DFT results

Ag₃Te (0001) surface (P6₃/mmc), 4.7 Å film / mBEEF / IP 4.26 eV
Cs₂K₂HgSb₂ (11-20) surface (R-3m), 12.2 Å film / LDA / IP 2.37 eV
Na5InO4 (Pmmn), (010) surface, 11.4 Å film / PBEsol+D3(BJ) / IP 3.28 eV
YbBr₂ (ytterbium dibromide) (Pbcn), (001) slab, 10.8 Å film / PBEsol / IP 3.56 eV
NaAg₂AsO₄ (100) surface (I-42m), 12.3 Å film / HISS / IP 7.31 eV
Ta₂SnO₆ (110) surface (C2/m), 3.5 Å film / r²SCAN+rVV10 (remark: doubtful: the cell's symmetry or starting geometry may have kept it from a lower structure) / IP 6.68 eV
Sr2OTe (Cmcm), (110) surface, 16.2 Å film / r²SCAN / IP 4.49 eV
SrGe2 (R-3m), (11-20) surface, 8.2 Å film / LDA / IP 3.48 eV
Ag₂HgGeSeTe₃ (010) surface (Cm), 13.3 Å film / PBEsol / IP 5.24 eV
Li₄OBr₂ (100) surface (I4/mmm), 5.8 Å film / r²SCAN+D3(BJ)-ATM / IP 5.89 eV
Mg₂TaN₃, (100)-cut slab, about 10 Å thick ({11-20} on the underlying hexagonal axes) / HISS / IP 5.82 eV
Sn2SSe3 (P2/m), sheet, 1 layer / rev-vdW-DF2 (remark: doubtful) / IP 6.30 eV